Computed values

## gas-phase reaction NH3 → NH2 + H
RPBE//PBE0-D3(BJ) results
remark: not checked against measurements
reaction enthalpy Δ$_{r}$H at T = 298 K: 425.1 kJ mol⁻¹